r2SCAN on HSE06 geometries run on diamond (carbon), substitutional Ag, charge +2, spin 1/2, about C3v symmetry, nucleus: C with 3 C at 1.47 to 1.50 Å and 1 Ag at 1.90 Å, 3.16 Å from the atom with the most spin, mean of 3 alike (remark: in a test radical the isotropic part was over 25% off the all-electron value) finished: isotropic ¹³C hyperfine coupling a = 7.20 MHz, axial ¹³C hyperfine coupling b (A∥ = a + 2b) = 4.92 MHz
HSE run on 4H-carborundum, Tc substituting for Si, 4H polytype, charge 0, spin 1/2, on the quasi-cubic site of Si, about C1 symmetry, nucleus: C with 3 Si at 1.87 to 1.88 Å and 1 Tc at 2.04 Å, 2.04 Å from the atom with the most spin finished: isotropic ¹³C hyperfine coupling a = -14.3 MHz, axial ¹³C hyperfine coupling b (A∥ = a + 2b) = 1.72 MHz, net spin on the atom (in its Voronoi cell) = 0.010 electrons, net s spin on the atom (in its PAW sphere) = -0.002 electrons, net p spin on the atom (in its PAW sphere) = -0.005 electrons